Calculated properties

Sn5GeSi3C [Cm], -1.5% biaxial strain in the (001) plane | HSE | average DOS within approximately ±0.2 eV of the Fermi level 0.034 states/eV per atom | strain energy E_s 4.548 meV/atom | average in-plane stress (σ_xx + σ_yy)/2 (tensile > 0) -1.988 GPa